DFT results

| compound | space group | case | method | formation energy per atom [eV atom⁻¹] |
|---|---|---|---|---|
| Zr3O2 | Amm2, no. 38 | spin polarization neglected | r2SCAN | -2.32 |